Calculated properties

Calculations on La3YO6 (R-3) with DFT-HSE06 yield a theoretical band gap of 5.4 eV.
With DFT-r2SCAN, we obtain for the (210) surface of cubic Cu₂MnTe₂ (F4̄3m) (remark: perhaps lowered by a distortion) a γ_surf of 0.5 J/m^2.